DFT results

amorphous indium gallium zinc oxide with an atomic ratio of In:Ga:Zn = 1:2:1, O atom (bonded to 1 In, 2 Ga and 1 Zn; 3.89 Å from the defect) at interstitial H (charge -1; as a hydroxyl; nearest metals Ga at 2.3 Å, In at 2.4 Å, Ga at 2.6 Å, Zn at 2.6 Å and In at 2.6 Å) by LAK on r2SCAN geometries (remark: such values missed their lab check; a learned potential made the glass; metals trap two of the electrons, and in HSE06 such forms are almost never as stable as charge +1; includes a lasting rearrangement of the glass) -> electric quadrupole coupling constant C_Q of the O-17 nucleus -1.70 MHz
Ca2Ni12As7 (P-6), DFT-r2SCAN optimised crystal structure by HSE06 -> areal ballistic conductance for transport normal to the (0001) plane 0.623 ×10¹⁵ S/m², areal ballistic conductance for transport normal to the (10-10) plane 0.295 ×10¹⁵ S/m², areal ballistic conductance for transport normal to the (11-20) plane 0.292 ×10¹⁵ S/m², areal ballistic conductance for transport normal to the (10-11) plane 0.577 ×10¹⁵ S/m²
wurtzite GaN with Ca on 16.7% of the cation sites and Hf on 16.7% of the cation sites, (0001) film at +2% biaxial strain, one quasi-random Ga32Ca8Hf8N48 cell, single domain by PBEsol (remark: the same calculation in r2SCAN+rVV10 missed its lab check) -> substrate-clamped piezoelectric constant d33,f in the out-of-plane direction 10.81 pm/V
aqueous Al(OH)2(H2O)-NHAl(OH)2(H2O) + Cl⁻ reaction (Al–N cleavage, AlN cluster model), 3 added explicit waters, c(etchant) = 1 mol/L, via initial addition of the new group to the metal by r2SCAN-D4/SMD//B3LYP-D4 (remark: this method missed its lab check; includes the metal's uptake of water; the metal may hold too few waters; forms with a further bridge, which can be much lower, were left out) -> free energy of the pre-reaction complex with respect to the isolated reactants at 25 °C -9.5 kJ/mol, ΔG(separated reactants → intermediate) at 25 °C, with the bond still intact and a new ligand other than water on the metal 5.9 kJ/mol, Gibbs energy at 25 °C of the second transition state, where the aluminum–nitrogen bond breaks, referenced to infinitely separated reactants 45.9 kJ/mol, G(product complex) − G(separated reactants) at 25 °C -30.0 kJ/mol
CF2 on Si(111) terminated by one H atom per surface Si atom, adsorbed as the whole molecule, 0.87 per square nanometre by CCSD(T)-corrected RPA+rSE//r2SCAN+rVV10 (remark: not checked against measurements; at best metastable, as a reacted form is lower in r2SCAN+rVV10) -> ΔE_ads (negative means binding) -0.09 eV
silver cluster (n = 3) on a monolayer WS2 support, energetically best mounded or standing shape by r2SCAN+rVV10 -> minimum Ag-Ag interatomic distance in the cluster 2.61 Å, min. distance to a surface sulfur atom 2.54 Å, Q_Bader of the cluster 0.40 e, cluster net spin magnetic moment from Hirshfeld analysis 0.4 Bohr magnetons, E_adh, frozen free-cluster reference (positive = bound) 1.57 eV
pristine molybdenum (110) substrate, S atom (bonded to 4 Mo of the surface) of reacted SOCl2 (split into S (on Mo), O (on Mo) and 2 × Cl (on Mo)), adsorbate coverage of 0.89 per nm² by r2SCAN+rVV10 (remark: other products may be lower) -> length of the shortest bond from sulfur to surface molybdenum 2.39 Å, longest S–Mo(surf) bond length 2.76 Å, Δz above the uppermost heavy atom of the adsorbate-free surface 1.7 Å
otherwise Cl-terminated Si(001)-(2×1), reaction CH3* + H* → CH4(g) (recombinative desorption) at the two atoms of one dimer (Si-CH3 and Ge-H), computational cell spanning 2.36 nm^2 by r2SCAN+rVV10 (remark: not checked against measurements; other bonds change too; the surface rearranged as it relaxed) -> energy of reaction including desorption of the gaseous product 1.70 eV, reaction energy (to the adsorbed products, before desorption) 1.48 eV, energy cost of releasing the product molecule from the surface into the gas phase 0.22 eV
copper (Fm-3m), vacancy-assisted diffusion of substitutional Zr on Cu sites, path: the lowest for long-range travel by r²SCAN -> migration barrier 0.87 eV
(10-16)[1-210] symmetric tilt grain boundary of hcp Os by r²SCAN (remark: this method missed its lab check) -> EGB 2.12 J/m^2, excess volume per unit interface area 0.33 Å
a free-standing (110) film of 8 cation layers cut from monoclinic (P21/c) HfO2, 2×1 cell, bare by r2SCAN+rVV10 (remark: not checked against measurements) -> average bond length in cation layer 1 from the surface (averaged over both surfaces) 2.063 Å, average bond length in cation layer 2 from the surface (averaged over both surfaces) 2.122 Å, average bond length in cation layer 3 from the surface (averaged over both surfaces) 2.117 Å, average bond length in cation layer 4 from the surface (averaged over both surfaces) 2.123 Å
decomposition of CH3NCH2* into CH3NCH* and H* over Si/Ti-terminated TiSi2(131) in the C54 phase (lattice constants ordered a < b < c) by rev-vdW-DF2 (remark: this method missed its lab check) -> activation energy from the adsorbed reactant 0.60 eV, transition-state energy relative to the gas-phase reactant -1.62 eV
methylated amorphous SiO2 as a model for SiOCH, with 2.8 Si–CH3 nm⁻² and 1.4 OH nm⁻², reaction C-H* + RuO4 → C-(RuO4·H)* at a full inhibitor layer of acetic acid (bound by AcOH + OH* → C2H3O2* + H2O; 0.7 per nm²), surface cell area 1.45 nm², p = 10 Pa by transition-state theory on r2SCAN+rVV10 (remark: not checked against measurements; one patch of a glass that a learned potential made; the slab may have a lower form; with estimated vibrations) -> Arrhenius activation energy at 250 °C, relative to the adsorbed state 1.25 eV, log10 A (s⁻¹), reaction from the adsorbed state, 250 °C 11.8, lg(k/s⁻¹) for the reaction starting from the adsorbed state, 250 °C -0.2, log10(k_−1/s⁻¹) for the reverse step at 250 °C -1.5, log10 of forward reaction events per site per second at 250 °C, disregarding the reverse reaction -6.6
amorphous indium gallium zinc oxide with an atomic ratio of In:Ga:Zn = 10:1:1, In atom (bonded to 7 O; to 6 O without the defect; 3.57 Å from the defect) at interstitial H (charge -1; as a hydroxyl; nearest metals Ga at 2.4 Å, In at 2.8 Å, In at 3.0 Å, In at 3.1 Å and In at 3.1 Å) by r²SCAN (remark: not checked against measurements; a learned potential made the glass; metals trap two of the electrons, and in HSE06 such forms are almost never as stable as charge +1; includes a lasting rearrangement of the glass; without the cell's charged background, about 0.2 eV higher per unit of positive charge; with the core hole its sign may differ) -> In 1s XPS binding energy shift (initial-state approximation) referenced to the mean of all In sites in the defect-free film -0.21 eV, initial-state ΔBE(In 1s) vs. the same atom without the defect -0.03 eV
isolated neutral Ar–Sn atom pair, lowest-energy electronic solution found, vs. two non-interacting atoms by scalar-relativistic LDA (remark: not checked against measurements) -> potential energy of interaction with the atoms 2 Å apart 2.864 eV, potential energy of interaction with the atoms 2.2 Å apart 1.099 eV, potential energy of interaction with the atoms 2.4 Å apart 0.299 eV, potential energy of interaction with the atoms 2.6 Å apart -0.040 eV, potential energy of interaction with the atoms 2.8 Å apart -0.160 eV, potential energy of interaction with the atoms 3 Å apart -0.180 eV
Rh3InPbS2 (R-3m), DFT-r2SCAN optimised crystal structure by r2SCAN + Boltzmann transport with a constant relaxation time (remark: this method missed its lab check on Hall coefficients for a constant mean free path; a component's sign depends on the scattering that is assumed; so anisotropic that a polycrystal's value can lie far from the mean) -> ordinary Hall coefficient for B ∥ a and ωcτ ≪ 1 at 295 K (RH < 0 for electrons) 39.5 ×10⁻¹⁰ m³/C, low-field ordinary Hall coefficient RH at 295 K for B ∥ c 16.6 ×10⁻¹⁰ m³/C, ordinary Hall effect (OHE) coefficient averaged over orientations at 295 K (weak field, negative for electrons) 31.9 ×10⁻¹⁰ m³/C
gaseous Pt(PMe3), name: (trimethylphosphine)platinum by ωB97M-V//ωB97X-D3(BJ) (remark: not checked against measurements; unsure, as CCSD(T) disagrees) -> vertical IE 6.91 eV, AIE 6.69 eV
S in place of one Si atom in the top plane of the Si-terminated tetragonal MoSi2(112) surface, S relaxes off the site by rev-vdW-DF2 (remark: this method missed its lab check on pure metals) -> incorporation energy of S in place of Si (vs. gaseous H2S less H2 for S, crystalline Si for the removed atom) -0.75 eV, segregation energy E_seg with respect to the same type of site at a depth of 4.4 Å (negative if this site is favoured) -1.46 eV
the reaction Pt(MeCp)(CH3)2* → Pt(CH3)2* + (MeCp)* on Pt(111) by harmonic transition-state theory on rev-vdW-DF2 (remark: this method missed its lab check on barriers) -> 200 °C forward rate constant, log10(k/s⁻¹) 10.3, 300 °C forward rate constant, log10(k/s⁻¹) 10.9, 400 °C forward rate constant, log10(k/s⁻¹) 11.3, 300 °C reverse rate constant per site at unit coverages, log10(k/s⁻¹) 6.1
tantalum arsenide (I41md), isolated 1.72 nm thick (100) slab, 10 monolayers, 300 K, transport along [010] by PBEsol + non-self-consistent spin-orbit coupling on rescaled r2SCAN geometries (remark: not checked against measurements) -> width-normalized ballistic conductance at ΔEF = -0.2 eV 3.71 G₀/nm, width-normalized ballistic conductance at ΔEF = -0.1 eV 3.56 G₀/nm, width-normalized ballistic conductance at ΔEF = +0.1 eV 2.85 G₀/nm, width-normalized ballistic conductance at ΔEF = +0.2 eV 3.33 G₀/nm
AlCl adsorbed on Al/Ni-terminated NiAl(110) by detailed balance with unit sticking on r2SCAN+rVV10//rev-vdW-DF2 (remark: the same calculation in rev-vdW-DF2 missed its lab check on binding energies) -> log10 of the rate constant for desorption in s⁻¹ at 200 °C -14.1, log10 of the rate constant for desorption in s⁻¹ at 300 °C -8.9, log10 of the rate constant for desorption in s⁻¹ at 400 °C -5.3
gas-phase dissociative ionization e⁻ + Sn(allyl)Cl3 → SnCl3⁺ + allyl + 2 e⁻ by B2GP-PLYP-D3(BJ)//ωB97X-D3(BJ) (remark: not checked against measurements) -> thermochemical threshold at 0 K 10.96 eV
gas-phase reaction GaCl2(OtBu) → GaCl2 + OtBu by a collision-limit estimate on r2SCAN-D4//PBE0-D3(BJ) (remark: not checked against measurements) -> upper-limit estimate of log10(k∞ / s⁻¹) at T = 200 °C -18.1, upper-limit estimate of log10(k∞ / s⁻¹) at T = 300 °C -11.5, upper-limit estimate of log10(k∞ / s⁻¹) at T = 400 °C -6.8
bare InP (110) surface, reaction AsH3(g) → AsH2* + H* (dissociative adsorption; AsH2 goes to the In atom and H to the P atom) at two bonded surface atoms (bare In and bare P), computational cell spanning 1.47 nm^2 by HSE06-D3(BJ)//r2SCAN+rVV10 (remark: not checked against measurements) -> initial-state adsorption energy ΔE_ads (negative if energetically favourable) -0.80 eV, reaction energy relative to the separated reactants -1.19 eV
amorphous indium gallium zinc oxide with an atomic ratio of In:Ga:Zn = 1:1:2, O atom (bonded to 2 In and 1 Ga; 3.55 Å from the defect) at interstitial H (charge -1; as H on metal; nearest metals Zn at 1.6 Å, Zn at 1.9 Å, Zn at 2.6 Å, Ga at 2.8 Å and Zn at 3.2 Å) by HSE06 on r2SCAN geometries (remark: such values missed their lab check; a learned potential made the glass; usually not the lowest form at this charge) -> electric quadrupole coupling constant C_Q of the O-17 nucleus 6.04 MHz
stack of MoSe2, MoSe2 and WSe2 (bottom to top) in AbA BcB CaC stacking, stacking sequence read from the bottom up, capital letters denote anions, lattice-matched by strain by HSE06 on r2SCAN+rVV10 geometries (remark: not checked against measurements) -> valence band maximum at the Γ point with respect to the top-surface vacuum level -5.443 eV, share of the VBM partial charge density in layer 1 from the bottom 9 %, share of the VBM partial charge density in layer 2 from the bottom 49 %, share of the VBM partial charge density in layer 3 from the bottom 42 %, conduction band edge at K with respect to the vacuum level above the slab -3.871 eV, share of the CBM partial charge density in layer 1 from the bottom 100 %
SiCl4 adsorbed on diamond(111), with one H on each top C atom, coverage 1.14 per nm², intact by ωB97M-V//r2SCAN+rVV10 (remark: not checked against measurements) -> ΔE_ads (negative means binding) -0.42 eV
isolated neutral Cu–In atom pair, lowest-energy state found, μ > 0 for In(δ+) polarity by scalar-relativistic r2SCAN -> net electric dipole at a pair distance of 1.3 Å 0.50 D, net electric dipole at a pair distance of 1.4 Å 0.45 D, net electric dipole at a pair distance of 1.5 Å 0.33 D, net electric dipole at a pair distance of 1.6 Å 0.24 D, net electric dipole at a pair distance of 1.8 Å 0.12 D, net electric dipole at a pair distance of 2 Å 0.19 D
amorphous indium gallium zinc oxide with an atomic ratio of In:Ga:Zn = 2:1:1, O atom (bonded to 2 In and 1 Ga; 3.15 Å from the defect) at interstitial H (charge -1; as H on metal; nearest metals Ga at 1.6 Å, Zn at 2.4 Å, In at 2.7 Å, In at 3.3 Å and In at 3.3 Å) by r²SCAN (remark: such values missed their lab check; a learned potential made the glass; usually not the lowest form at this charge) -> electric quadrupole coupling constant C_Q of the O-17 nucleus 5.24 MHz, η (EFG) 0.26
bare rutile TiO2(110), etch step PF3(g) → F (on 1 Ti) + PF2 (on 1 O and 1 Ti) (PF3 breaking its P-F bond), 1.15 nm² cell by r2SCAN+rVV10 (remark: sensitive to the slab's thickness) -> ZPE(TS) − ZPE(adsorbed state) -0.03 eV, change in zero-point energy from the separated reactants to the transition state -0.01 eV, zero-point correction to the adsorption energy before reaction 0.02 eV, ZPE correction to the reaction energy (separated reactants → product) 0.03 eV
isolated neutral Mn–Lu atom pair, head-on impact, CM-frame energies, lowest electronic state obtained by scalar-relativistic LDA (remark: not checked against measurements) -> closest-approach distance at 1000 eV 0.623 Å, closest-approach distance at 3000 eV 0.4514 Å
lanthanum and gallium co-doped monoclinic ZrO2 (P21/c) on 3.12% and 3.12% of cation sites respectively, with 1.56% of O sites vacant for charge compensation, σ = 0, single SQS configuration, Zr30LaGaO63 by PBEsol (remark: not checked against measurements) -> shortest pseudocubic lattice parameter 5.136 Å, intermediate axis length of the pseudocubic unit cell 5.204 Å, longest pseudocubic lattice parameter 5.313 Å